First-principles data

Ho<sub>4</sub>O<sub>9</sub>Sr<sub>3</sub> (R3, no. 146) by r²SCAN → formation energy -3.53 eV atom⁻¹
Lu<sub>2</sub>O<sub>7</sub>Ru<sub>2</sub> (Fd-3m, no. 227) by r²SCAN → calculated bandgap 0.12 eV